A nanosheet of antimony was studied in PET-OMat-S (machine-learned potential), where its average in-plane Young's modulus Y2D equals 27.19 N/m. Within MACE-MPA-0+D3(BJ) (machine-learned potential), a sheet of SnS2 is found to have an average in-plane Young's modulus Y2D of 67.75 N/m. Within MACE-MPA-0+D3(BJ) (machine-learned potential), a nanosheet of bismuth sulfide is found to have an average in-plane Young's modulus Y2D of 57.02 N/m. Within PET-OMat-S (machine-learned potential), a nanosheet of indium monoselenide is found to have an average in-plane Young's modulus Y2D of 42.97 N/m. A nanosheet of stannous chloride was studied in MACE-MPA-0 (machine-learned potential), where its average in-plane Young's modulus Y2D equals 14.00 N/m. Within PBEsol, a sheet of LiAlI4 is found to have an average in-plane Young's modulus Y2D of 27.37 N/m. Within SevenNet-l3i5 (machine-learned potential), a nanosheet of TiSeTe is found to have an average in-plane Young's modulus Y2D of 35.81 N/m. A nanosheet of tin monosulfide was studied in PET-OMAD-S (machine-learned potential), where its average in-plane Young's modulus Y2D equals 27.90 N/m. Within optB88-vdW, a sheet of PbSe is found to have an average in-plane Young's modulus Y2D of 19.55 N/m. A sheet of MgCl2 was studied in r2SCAN, where its average in-plane Young's modulus Y2D equals 41.64 N/m. A nanosheet of molybdenum ditelluride was studied in PET-OMat-S (machine-learned potential), where its average in-plane Young's modulus Y2D equals 73.27 N/m. A nanosheet of HfSTe was studied in r2SCAN, where its average in-plane Young's modulus Y2D equals 66.84 N/m. Within r2SCAN, a nanosheet of Hf3SnS8 is found to have an average in-plane Young's modulus Y2D of 74.47 N/m. A nanosheet of germanium disulfide was studied in PBE, where its average in-plane Young's modulus Y2D equals 18.23 N/m. A sheet of WMoSe4 was studied in PET-MAD-S 1.6+D3(BJ) (machine-learned potential), where its average in-plane Young's modulus Y2D equals 110.6 N/m. A nanosheet of antimony selenide was studied in PET-OMAD-S (machine-learned potential), where its average in-plane Young's modulus Y2D equals 44.50 N/m. Within GFN1-xTB (tight binding), a nanosheet of ZrSSe is found to have an average in-plane Young's modulus Y2D of 45.16 N/m. Within vdW-DF2, a nanosheet of lead sulfide is found to have an average in-plane Young's modulus Y2D of 48.54 N/m. A nanosheet of zinc chloride was studied in r2SCAN, where its average in-plane Young's modulus Y2D equals 38.38 N/m. A sheet of BAs was studied in PET-MAD-S 1.6 (machine-learned potential), where its average in-plane Young's modulus Y2D equals 120.9 N/m. Within PET-OMat-S (machine-learned potential), a nanosheet of indium monotelluride is found to have an average in-plane Young's modulus Y2D of 15.51 N/m. Within PET-OMAD-S (machine-learned potential), a nanosheet of gallium telluride is found to have an average in-plane Young's modulus Y2D of 54.48 N/m. Within LDA, a nanosheet of lead bromide is found to have an average in-plane Young's modulus Y2D of 14.18 N/m. Within PET-OMAD-S (machine-learned potential), a nanosheet of MoSSe is found to have an average in-plane Young's modulus Y2D of 112.2 N/m. A nanosheet of TlGaSSe was studied in PET-OMAD-S (machine-learned potential), where its average in-plane Young's modulus Y2D equals 53.10 N/m. A nanosheet of WMoSTe3 was studied in PBE, where its average in-plane Young's modulus Y2D equals 91.81 N/m. Within PW91, a nanosheet of molybdenum disulfide is found to have an average in-plane Young's modulus Y2D of 122.5 N/m. A nanosheet of NbSSe was studied in CHGNet 0.3.0 (machine-learned potential), where its average in-plane Young's modulus Y2D equals 30.32 N/m. Within PBEsol, a nanosheet of lead telluride is found to have an average in-plane Young's modulus Y2D of 47.83 N/m. Within r2SCAN, a sheet of ZrTiP2Cl2 is found to have an average in-plane Young's modulus Y2D of 59.59 N/m. Within PET-OMAD-S (machine-learned potential), a sheet of WMoTe4 is found to have an average in-plane Young's modulus Y2D of 87.90 N/m. Within PBE, a sheet of WS2 is found to have an average in-plane Young's modulus Y2D of 144.8 N/m.